Computed values

[PBEsol] Zr₂GeSiO₈ (I4̄) (remark: doubtful: it includes the strain energy of another functional's geometry): formation enthalpy = -2.93 eV atom⁻¹